Simulation summary

HgCd3Ta4O14 (#53) by HSE => volume 12.8 Å³ per atom
Yb6Cu22Zn (Fm-3m) by r²SCAN => density 9.53 g/cm³, cohesive energy 3.59 eV/atom, states at Fermi level 0.552 per eV per atom
CaYGaGeO6 (#6) by r²SCAN+rVV10 => bulk modulus 201 GPa
GaO (#61), (010) face by r²SCAN => ionization energy 5.95 eV
TlAg3F6 (P21/c) by r²SCAN+rVV10 => density-of-states mass of the electrons 0.46 mₑ, density-of-states mass of the holes 12.25 mₑ, electrons' least distance to the next band, among the states near their edge 2.14 eV, electron mass in the lightest direction 0.42 mₑ, electron mass in the heaviest direction 0.50 mₑ, distance from the electrons' edge to the other spin's 0.00 eV
Lu2Ti3O7S2 (#57) by HSE => volume 15.7 Å³ per atom
Sc3C2 (#156) by r²SCAN => density 3.28 g/cm³, energy above competing phases 22 meV/atom, cohesive energy 6.06 eV/atom
Li4Pt21Cu14 (#12), (001) face by r²SCAN => work function 5.67 eV
Zn2VF6 (P42/mnm), (100) surface by r²SCAN+U => surface energy 0.73 J/m²
Li3Ti3Ta5Ir8Si8 (#38) by HSE => bulk modulus in HSE06 216 GPa, shear modulus in HSE06 104 GPa, Young's modulus in HSE06 268 GPa
Bi12NiGa11O48 (Cmmm) by HSE => magnetic moment 0.01 μB per atom
Zn5BeGa2Al10O24 (#5) by r²SCAN => volume 9.4 Å³ per atom
AlTi8Sn7F48 (#123) by r²SCAN => magnetic moment 0.00 μB per atom
RbAsN2 (#64) by HSE => calculated least direct gap 3.33 eV, calculated band gap with spin-orbit coupling 3.30 eV
BiSc(BO3)2 (#148) by HSE => calculated band gap 5.13 eV
KRu11O44(BrO3) (#1) by HSE => calculated band gap with spin-orbit coupling 1.21 eV
Co3Ga2Ge2 (#65) by r²SCAN => magnetic moment 0.10 μB per atom
RbSc2Hf4TiN8 (#166) by r²SCAN => volume 12.3 Å³ per atom
Ba8Hf6O19 (P4/mmm) by r²SCAN => density 7.82 g/cm³, energy above competing phases 38 meV/atom, cohesive energy 6.74 eV/atom, states at Fermi level 0.03 per eV per atom
ZnGaAlO4 (#74) by HSE => calculated least direct gap 5.18 eV
Hg2Co2O7 (#227) by r²SCAN (remark: the magnetic order is undecided) => magnetic moment 0.36 μB per atom
CsNi3Ge2Si2 (R-3m) by r²SCAN+rVV10 => magnetic moment 0.00 μB per atom
Y2Bi2O (#12) by r²SCAN+rVV10 => bulk modulus 57 GPa
Sc5CN4 (#87) by r²SCAN => volume 11.6 Å³ per atom